Calculated properties

Crystal, System, Method, Mean length of the stretching bonds [Å]
otherwise H-covered Si(110), "band of the Si-H stretch of SiH bonded to three Si (2 modes per cell) at the reacting site before the step SiH2Cl2(g) → SiH2Cl* + Cl* (at two bonded surface atoms (bare Ge and bare Ge)), 1.3 nm² cell", rev-vdW-DF2, 1.509
α-cristobalite SiO2(101) slab bearing 4.9 single silanols (≡Si-OH) per square nanometer of surface, "band of the symmetric Mo-Cl stretch of Cl bonded to Mo (one mode per cell) at the reacting site before the step O-MoCl4* + H2O → O-MoCl3(OH)* + HCl (earlier: MoCl5 binds at O-H and loses Cl as HCl), 1.6 nm² cell", DFT-PBEsol, 2.241